Calculations on the reaction O-H* + Sn(NMe2)4 → O-Sn(NMe2)3* + HNMe2 (first ligand exchange) on hydroxylated rutile SnO2(110) at terminal and bridging OH coverages of 4.7 and 4.7 per nm² (A = 1.29 nm² per surface cell) with RPBE//r2SCAN+rVV10 (remark: r2SCAN+rVV10 missed its lab check on barriers; a barrierless path may exist; other bonds change too; sensitive to the slab's thickness) yield an Eb,rev referenced to the adsorbed products of 0.21 eV and a max(Ej − Ei) over all states i and later states j of the reaction path, including the desorbed state of 0.76 eV.
Calculations on the reaction HOF⁺(g) → OF⁺(g) + H(g) with ωB97M-V//ωB97X-D3(BJ) (remark: not checked against measurements) yield a dissociation energy at 0 K of 4.30 eV.
Calculations on the symmetrical tilt grain boundary (33-65)[1-100] in hcp ruthenium with RPBE (remark: not checked against measurements; the work of separation may be too high; may not be converged) yield a W_sep (work of separation) of 4.29 J/m^2.
Calculations on atomic N adsorbed on fluorinated α-Al2O3(0001), with 15.3 bridging F per nm² (coverage of 0.73 nm⁻²) with ωB97M-V//r2SCAN+rVV10 (remark: not checked against measurements) yield an adsorption energy (negative if bound) of -0.06 eV and an adsorption energy relative to ½ N2 of 4.95 eV.